First-principles data

Calculations on a nanosheet of CoICl with GGA-PBEsol yield an electronic density of states near the Fermi level (within about 0.4 eV) of 0.972 states/eV per atom, a spin polarization ratio near the Fermi energy of -19.92 % and a maximum site-projected spin moment of 2.255 μB.